Simulation summary

When an In atom (bonded to 6 O and 1 H; to 6 O without the defect; 2.35 Å from the defect) at an O vacancy holding two H (charge 0; as two H on metals; the missing O was bonded to 3 In; nearest metals In at 2.0 Å, In at 2.2 Å, In at 2.3 Å, Ga at 3.0 Å and Zn at 3.1 Å) in a-InGaZnO (In:Ga:Zn = 4:2:3) is calculated with r²SCAN (remark: not checked against measurements; a learned potential made the glass; with the core hole its sign may differ), the initial-state In 1s core-level binding energy shift relative to the In average in the defect-free film is -0.10 eV and the defect-induced initial-state shift in the In 1s binding energy of the same atom is 0.06 eV.
We ran r²SCAN on an In atom (bonded to 6 O; 3.79 Å from the defect) at an O vacancy (charge 0; the missing O was bonded to 1 In, 1 Ga and 1 Zn; nearest metals Zn at 2.2 Å, In at 2.2 Å, Ga at 2.6 Å, Zn at 3.2 Å and Zn at 3.3 Å) in low-density a-InGaZnO4 (ρ = 5.53 g/cm³) (remark: not checked against measurements; a learned potential made the glass; it may ionize in a larger cell; with the core hole its sign may differ) and found that its initial-state In 1s core-level binding energy shift relative to the In average in the defect-free film is -0.47 eV and its defect-induced initial-state shift in the In 1s binding energy of the same atom is -0.25 eV.
We ran r²SCAN on an In atom (bonded to 5 O; 3.55 Å from the defect) at interstitial H (charge +1; as a hydroxyl; nearest metals Zn at 2.3 Å, Zn at 2.3 Å, In at 2.6 Å, In at 2.9 Å and In at 3.0 Å) in a-InGaZnO (In:Ga:Zn = 3:1:2) (remark: not checked against measurements; a learned potential made the glass; without the cell's charged background, about 0.2 eV higher per unit of positive charge; with the core hole its sign may differ) and found that its initial-state In 1s core-level binding energy shift relative to the In average in the defect-free film is 0.29 eV and its defect-induced initial-state shift in the In 1s binding energy of the same atom is 0.23 eV.
We ran r²SCAN on an In atom (neighbours O at 2.08, 2.18, 2.18 and 2.19 Å; H at 1.92 Å; nearest metal In at 3.09 Å; 1.92 Å from the defect) at an O vacancy holding one H (charge +1; as H on metal; the missing O was bonded to 3 In and 1 Ga; nearest metals In at 2.1 Å, In at 2.4 Å, In at 2.5 Å, Ga at 3.2 Å and Ga at 3.4 Å) in amorphous indium gallium oxide with an atomic In:Ga ratio of 3:1 (remark: not checked against measurements; a learned potential made the glass; includes a lasting rearrangement of the glass; without the cell's charged background, about 0.2 eV higher per unit of positive charge; with the core hole its sign may differ) and found that its initial-state In 1s core-level binding energy shift relative to the In average in the defect-free film is 0.48 eV and its defect-induced initial-state shift in the In 1s binding energy of the same atom is -0.12 eV.
When an In atom (bonded to 4 O and 1 H; to 4 O without the defect; 2.10 Å from the defect) at an O vacancy holding two H (charge 0; as two H on metals; the missing O was bonded to 4 In; nearest metals In at 2.0 Å, In at 2.1 Å, In at 2.9 Å, In at 3.2 Å and In at 3.6 Å) in In2O3 in the amorphous phase is calculated with r²SCAN (remark: not checked against measurements; a learned potential made the glass; the structure isn't a minimum in HSE06; with the core hole its sign may differ), the initial-state In 1s core-level binding energy shift relative to the In average in the defect-free film is 0.35 eV and the defect-induced initial-state shift in the In 1s binding energy of the same atom is 0.00 eV.
We ran r²SCAN on an In atom (bonded to 6 O; 3.79 Å from the defect) at interstitial H (charge -1; as H on metal; nearest metals In at 1.8 Å, In at 2.1 Å, Zn at 2.2 Å, Zn at 2.8 Å and Ga at 3.0 Å) in amorphous In-Ga-Zn oxide (In:Ga:Zn = 4:1:1) (remark: not checked against measurements; a learned potential made the glass; the structure isn't a minimum in HSE06; usually not the lowest form at this charge; without the cell's charged background, about 0.2 eV higher per unit of positive charge; with the core hole its sign may differ) and found that its initial-state In 1s core-level binding energy shift relative to the In average in the defect-free film is 0.01 eV and its defect-induced initial-state shift in the In 1s binding energy of the same atom is 0.02 eV.
We ran r²SCAN on an In atom (bonded to 5 O; 3.37 Å from the defect) at an O vacancy (charge 0; the missing O was bonded to 3 In; nearest metals In at 1.3 Å, In at 2.2 Å, In at 3.0 Å, Zn at 3.3 Å and In at 3.3 Å) in a-InGaZnO (In:Ga:Zn = 5:1:6) (remark: not checked against measurements; a learned potential made the glass; includes a lasting rearrangement of the glass; with the core hole its sign may differ) and found that its initial-state In 1s core-level binding energy shift relative to the In average in the defect-free film is 0.04 eV and its defect-induced initial-state shift in the In 1s binding energy of the same atom is -0.06 eV.
When an In atom (bonded to 4 O; to 6 O without the defect; 2.65 Å from the defect) at an O vacancy (charge +2; the missing O was bonded to 2 In and 2 Zn; nearest metals In at 2.1 Å, Zn at 2.6 Å, Zn at 2.6 Å, In at 2.7 Å and Zn at 3.2 Å) in amorphous indium zinc oxide with an atomic In:Zn ratio of 1:3 is calculated with r²SCAN (remark: not checked against measurements; a learned potential made the glass; includes a lasting rearrangement of the glass; without the cell's charged background, about 0.2 eV higher per unit of positive charge; with the core hole its sign may differ), the initial-state In 1s core-level binding energy shift relative to the In average in the defect-free film is 0.34 eV and the defect-induced initial-state shift in the In 1s binding energy of the same atom is 0.48 eV.
We ran r²SCAN on an In atom (with a share of the trapped electrons; neighbours O at 2.09, 2.13, 2.21 and 2.22 Å; nearest metal In at 2.84 Å; 2.54 Å from the defect) at interstitial H (charge -1; as a hydroxyl; nearest metals Ga at 2.4 Å, In at 2.5 Å, In at 2.6 Å, Zn at 2.7 Å and In at 3.0 Å) in a-InGaZnO (In:Ga:Zn = 2:1:1) (remark: not checked against measurements; a learned potential made the glass; it may ionize in a larger cell; metals trap two of the electrons, and in HSE06 such forms are almost never as stable as charge +1; without the cell's charged background, about 0.2 eV higher per unit of positive charge; with the core hole its sign may differ) and found that its initial-state In 1s core-level binding energy shift relative to the In average in the defect-free film is 0.43 eV and its defect-induced initial-state shift in the In 1s binding energy of the same atom is 0.43 eV.
We ran r²SCAN on an In atom (bonded to 5 O; 2.90 Å from the defect) at interstitial H (charge -1; as H on metal; nearest metals In at 2.0 Å, In at 2.0 Å, In at 2.8 Å, In at 2.9 Å and In at 3.0 Å) in a-InGaZnO (In:Ga:Zn = 3:1:1) (remark: not checked against measurements; a learned potential made the glass; usually not the lowest form at this charge; includes a lasting rearrangement of the glass; without the cell's charged background, about 0.2 eV higher per unit of positive charge; with the core hole its sign may differ) and found that its initial-state In 1s core-level binding energy shift relative to the In average in the defect-free film is 0.03 eV and its defect-induced initial-state shift in the In 1s binding energy of the same atom is 0.01 eV.
When an In atom (neighbours O at 2.13, 2.19, 2.20, 2.24 and 2.26 Å; H at 1.89 Å; nearest metal Ga at 3.23 Å; 1.89 Å from the defect) at an O vacancy holding two H (charge +2; as one H on metal and a hydroxyl; the missing O was bonded to 2 In, 1 Ga and 1 Zn; nearest metals In at 2.1 Å, Zn at 2.2 Å, In at 2.2 Å, Ga at 2.4 Å and Ga at 3.7 Å) in a-InGaZnO (In:Ga:Zn = 10:1:1) is calculated with r²SCAN (remark: not checked against measurements; a learned potential made the glass; without the cell's charged background, about 0.2 eV higher per unit of positive charge; with the core hole its sign may differ), the initial-state In 1s core-level binding energy shift relative to the In average in the defect-free film is 0.41 eV and the defect-induced initial-state shift in the In 1s binding energy of the same atom is 0.23 eV.
We ran r²SCAN on an In atom (bonded to 6 O and 1 H; to 6 O without the defect; 2.02 Å from the defect) at interstitial H (charge -1; as H on metal; nearest metals In at 1.9 Å, In at 2.0 Å, In at 2.2 Å, In at 3.2 Å and Zn at 3.3 Å) in amorphous indium zinc oxide with an atomic In:Zn ratio of 5:1 (remark: not checked against measurements; a learned potential made the glass; usually not the lowest form at this charge; without the cell's charged background, about 0.2 eV higher per unit of positive charge; with the core hole its sign may differ) and found that its initial-state In 1s core-level binding energy shift relative to the In average in the defect-free film is 0.13 eV and its defect-induced initial-state shift in the In 1s binding energy of the same atom is -0.15 eV.
We ran r²SCAN on an In atom (bonded to 5 O and 1 H; to 5 O without the defect; 1.83 Å from the defect) at interstitial H (charge -1; as H on metal; nearest metals Zn at 1.8 Å, In at 1.8 Å, Zn at 3.0 Å, Ga at 3.0 Å and In at 3.0 Å) in a-InGaZnO (In:Ga:Zn = 2:1:2) (remark: not checked against measurements; a learned potential made the glass; usually not the lowest form at this charge; includes a lasting rearrangement of the glass; without the cell's charged background, about 0.2 eV higher per unit of positive charge; with the core hole its sign may differ) and found that its initial-state In 1s core-level binding energy shift relative to the In average in the defect-free film is -0.39 eV and its defect-induced initial-state shift in the In 1s binding energy of the same atom is -0.37 eV.